Computed values

When LuNi₂Ga₂C in #139 is calculated with optB88-vdW, the electronic density of states near the Fermi level (within about 0.2 eV) is 0.458 states/eV per atom.

When Sn₂Ge₂STe₃ in #8 (biaxial ε∥ = +2%, (010) plane) is calculated with DFT (PBE), the longest Sn bond length in the first coordination shell is 3.432 Å and the out-of-plane strain normal to (010) is -0.961 %.

We ran SevenNet-l3i5 (machine-learned potential) on Sr₂SnNbO₆ in #123 (remark: without LO-TO splitting) and found that its maximum zone-center phonon frequency (no LO-TO splitting) is 662 cm⁻¹.

When Ag₂Co₂Si₂O₇ in #40 is calculated with PBE+U, the volume is 13.3 A^3/atom.

We ran WC on Pt₄GeSi₃ in #6 (+1.6% uniaxial deformation along [010]) and found that its computed band-gap energy is 0.00 eV.

When AlW₇ in #65 is calculated with DFT (PBEsol), the Debye temperature ΘD from the average sound velocity is 368.0 K.

When a two-dimensional crystal of MoReS₂Se₂ is calculated with PBE+SOC, the electronic density of states near the Fermi level (within about 0.2 eV) is 0.475 states/eV per atom.

We ran rigid-ion Morse (force field) on SnSiO₄ in #65 (biaxial ε∥ = +1%, (001) plane) and found that its E_strain is 3.028 meV/atom and its mean in-plane stress σ∥ (positive = tensile) is 4.722 GPa.